Calculations on Ra3WO6 (space group Fm-3m) with DFT (r2SCAN) yield a total magnetic moment per atom of 0.0 μB per atom. Calculations on orthorhombic Ca<sub>2</sub>CuSi (space group Amm2, no. 38) with DFT (r2SCAN) yield a ρ<sub>ph</sub>(300 K) along the best-conducting direction (r2SCAN) of 20.24 uOhm cm, a resistivity anisotropy ρ<sub>max</sub>/ρ<sub>min</sub> (r2SCAN) of 2.42, a r2SCAN electron-phonon resistivity at 77 K in the Ziman approximation of 4.68 uOhm cm, a r2SCAN relative temperature coefficient of the electron-phonon resistivity, d(ln ρ)/dT, at 300 K of 0.363 % per K, an electron transport lifetime τ<sub>tr</sub> at 300 K (Drude model, r2SCAN) of 16.2 fs and a ħω_p (r²SCAN) of 3.23 eV. With r²SCAN+rVV10, we obtain for a (010) slab of monoclinic Na<sub>2</sub>ZnSiO<sub>4</sub> (space group Pc, no. 7) a surface energy σ of 0.8 J/m2. With r²SCAN+rVV10 with the gap of HSE06, with independent particles, we obtain for stannite Cu2HgSiTe4 (space group I-42m) a k<sub>film</sub>(193 nm) of 2.08 and a film n at 193 nm of 1.98.